PBE run on Li₂NaO₆Rh₃ (space group C2/m, No. 12) (remark: doubtful) finished: hole effective mass (harmonic mean over directions) = 3.437 m_0
r2SCAN run on HTi (space group Fm3̄m, No. 225), Hᵢ⁰ center, H-rich environment, 54 atoms per supercell finished: formation energy E_f = -0.39 eV
PBE run on B2 NiGa (space group Pm-3m) finished: unit cell dimension a = 2.919 Å [observed: a = 2.896 Å]
PBEsol run on B2 TiZn (110) (space group Pm3̄m, No. 221), film thickness 8.8 Å finished: work function φ = 4.67 eV
r2SCAN run on CuPt-ordered InGaP2 (space group R3m), (11-20) surface, 6.0 Å film finished: mean nearest-neighbour (NN) spacing = 2.385 Å, film thickness (nucleus to nucleus) = 4.605 Å, smallest interatomic separation = 2.317 Å
PBEsol+D3(BJ) run on AsI₆Sb (space group R3, No. 146), two-dimensional (2D) nanosheet, 1 ML finished: E_vac − E_CBM = 3.76 eV
PBEsol run on Te (space group P4/mmm, No. 123), Se_Te center (site 1 of 2), x_Se = 6.25% finished: density of electronic states g(E) within roughly 0.4 eV on either side of the Fermi level = 0.533 states/eV per atom
PBE run on α-HgNa (001), film thickness 5.3 Å finished: surface energy per unit area = 0.23 J m⁻²